Computed values

Calculations on BiPt₅Y₁₀ (P4/nbm, no. 125) with BEEF-vdW yield a volume of 25.7 Å³/atom.

Calculations on GaNa₃O₃ (P2₁/c, no. 14) with r²SCAN yield a formation energy of -1.80 eV/atom.